First-principles data

According to rVV10, CuSiO3 (Pmma) (-1.5% uniaxial strain along [010]) (remark: not the ground state; without LO-TO splitting) has a highest optical phonon frequency at Γ of 1021 1/cm.
According to HSE, HfZrW2Ge2 (I4mm) has a density of states N(E) averaged over approximately EF ± 0.2 eV of 0.324 states/eV per atom, a c11 of 203.7 GPa, a c12 of 205.8 GPa, a c13 of 124.0 GPa, a c33 of 358.8 GPa and a c44 of 77.56 GPa.